HSE06 gives Cr on Al's site in α-Al2O3 in R-3c (charge +2, spin 1/2, about C1 symmetry) a summed spin population Σρ(Al) of 0.02 electrons, a summed spin population Σρ(Cr) of 1.15 electrons and a summed spin population Σρ(O) of -0.17 electrons.